DFT results

| Compound | Symmetry | System | Theory | Result |
|---|---|---|---|---|
| ordered Cs0.5Rb1.5GeCl3Br | Amm2 | - | r²SCAN | formation enthalpy -1.6 eV atom⁻¹ |
| CsKZn2As2 | P-3m1 | (11-20) surface, 8.4 Å film | HSE12 | calculated direct gap Eg,dir 1.948 eV |
| CaAl2O4 | P21/m | (010) surface, 9.4 Å film | r²SCAN | surface energy σ 1.1 J/m^2 |
| Ba4Sr2N3H3 | C2/m | - | GGA-PBEsol | incompressibility 37 GPa |